crystal & functional & remark & result \\
\hline
Gd₂Ti₂O₇ (110)/BaZnF₄ (010) interface & r2SCAN+rVV10 & - & work of separation 0.816 J/m²; shortest distance across 1.97 Å; interface dipole -1.01 eV \\
CaHI (001)/CdTe (100) interface & r2SCAN+rVV10 & - & work of separation 0.178 J/m²; shortest distance across 3.42 Å; interface dipole -0.281 eV \\
PtTe (0001)/SrPd₅ (101̄0) interface & r2SCAN+rVV10 & - & work of separation 1.95 J/m²; shortest distance across 2.58 Å; contact potential -0.583 eV \\
Fm-3m NaBr(100) on I-42m Cu2HgSiTe4(001) & r2SCAN+rVV10 & - & work of separation 0.308 J/m²; shortest distance across 2.62 Å; interface dipole -0.661 eV \\
NaBr (110)/CdGeAs₂ (110) interface, fit 2 & r2SCAN+rVV10 & - & work of separation 0.477 J/m²; shortest distance across 2.80 Å; interface dipole -0.965 eV \\
bilayer VF₄ & r2SCAN+rVV10 & - & work of separation 0.246 J/m²; shear stiffness 38.2 GPa/nm; gap between the layers' outermost nuclei 1.41 Å \\
YNi₂ (100)/AlN (101̄0) interface & r2SCAN+rVV10 & this method failed a lab check: work of separation & work of separation 2.80 J/m² \\
Hf₂Ge (101)/TiSi₂ (001) (Cmcm) interface & r2SCAN+rVV10 & - & work of separation 2.86 J/m²; shortest distance across 2.46 Å; contact potential -0.922 eV \\
Cmme Pb2OClF(111) on C2/m Ga2O3(100) & r2SCAN+rVV10 & - & work of separation 0.544 J/m²; shortest distance across 1.95 Å; interface dipole -0.994 eV \\
Ti (0001) coating on Hf-terminated orthorhombic perovskite-type SrHfO₃ (101) & r2SCAN+rVV10 & this method failed a lab check: a work of adhesion's change between two substrates & work of separation 2.20 J/m²; work of adhesion (at most twice the metal's surface energy) 2.20 J/m²; contact angle 95.0 degrees \\
trigonal La₂O₃ (0001)/Sr₂PdO₃ (001) interface & r2SCAN+rVV10 & - & work of separation 1.20 J/m²; shortest distance across 2.45 Å; interface dipole 1.73 eV \\
P63/mmc Zr(0001) on P63/mmc Hf(0001) & r2SCAN+rVV10 & - & work of separation 4.14 J/m²; shortest distance across 3.14 Å; contact potential -0.204 eV \\
BaNb₂O₆ (010)/AgAuF₄ (110) interface & r2SCAN+rVV10 & - & work of separation 0.931 J/m²; shortest distance across 2.19 Å; interface dipole 0.277 eV \\
P63mc PbI2(0001) [4H polytype] on R-3m Ba3Nb2O8(0001) & r2SCAN+rVV10 & - & work of separation 0.213 J/m²; shortest distance across 3.64 Å; interface dipole 0.251 eV \\
WB₂ (0001)/4H SiC (0001)A interface & r2SCAN+rVV10 & this method failed a lab check: work of separation & work of separation 5.64 J/m² \\
PbS (100)/Ba₂SnO₄ (001) interface & r2SCAN+rVV10 & - & work of separation 0.871 J/m²; shortest distance across 2.72 Å; interface dipole 2.03 eV \\
Cu (001) coating on monoclinic tungsten trioxide-type WO₃ (1̄01) & r2SCAN+rVV10 & this method failed a lab check: a work of adhesion's change between two substrates & work of separation 0.860 J/m²; work of adhesion (at most twice the metal's surface energy) 0.860 J/m²; contact angle 125 degrees \\
t-HfO₂ (101)/Tm₂O₂S (0001) interface & r2SCAN+rVV10 & - & work of separation 2.85 J/m²; shortest distance across 2.10 Å; interface dipole 0.948 eV \\
Pnma YScO3(100) on C2/c Y2MoO6(010) & r2SCAN+rVV10 & - & work of separation 2.05 J/m²; shortest distance across 2.02 Å; interface dipole -0.546 eV \\
Sr₂TiO₄ (001)/LiF (100) interface & r2SCAN+rVV10 & - & work of separation 0.656 J/m²; shortest distance across 1.93 Å; interface dipole -0.757 eV \\
Ti (101̄0)/BaMg₂Sb₂ (101̄1) interface & r2SCAN+rVV10 & this method failed a lab check: work of separation & work of separation 1.59 J/m² \\
I41/amd Sn(101) on R-3 MnTiO3(10-14) & r2SCAN+rVV10 & this method failed a lab check: work of separation & work of separation 0.700 J/m² \\
LaS (100)/Yb (100) interface & r2SCAN+rVV10 & - & work of separation 1.00 J/m²; shortest distance across 2.82 Å \\
TiO₂ (112) (I4₁/amd)/BiOF (001) interface & r2SCAN+rVV10 & - & work of separation 1.30 J/m²; shortest distance across 1.96 Å; interface dipole 1.34 eV \\
polar orthorhombic ZrO₂ (210)/CsS (011) interface & r2SCAN+rVV10 & - & work of separation 0.998 J/m²; shortest distance across 2.71 Å; interface dipole 1.88 eV \\
C2/m Y2Si2O7(110) on P4mm PbTiO3(100) & r2SCAN+rVV10 & - & work of separation 1.50 J/m²; shortest distance across 1.98 Å; interface dipole 0.266 eV \\
CsF (110)/Ag₂SeO₄ (011) interface & r2SCAN+rVV10 & - & work of separation 0.723 J/m²; shortest distance across 2.31 Å; interface dipole -1.79 eV \\
BaF₂ (111)/hexagonal Si₃N₄ (101̄0) interface & r2SCAN+rVV10 & - & work of separation 1.41 J/m²; shortest distance across 1.66 Å; interface dipole -1.28 eV \\
Ni(001) on ScPO4(100) (zircon structure) & r2SCAN+rVV10 & this method failed a lab check: a work of adhesion's change between two substrates & work of separation 0.990 J/m²; work of adhesion (at most twice the metal's surface energy) 0.995 J/m²; contact angle 131 degrees \\
VN (100)/cubic GaN (100) interface & r2SCAN+rVV10 & this method failed a lab check: work of separation & work of separation 2.75 J/m² \\
TaS₂ (0001)/cubic La (111) interface & r2SCAN+rVV10 & - & work of separation 2.71 J/m²; shortest distance across 2.80 Å; contact potential 2.68 eV \\
Au (111)/ZnPdF₆ (0001) interface & r2SCAN+rVV10 & this method failed a lab check: work of separation & work of separation 0.771 J/m² \\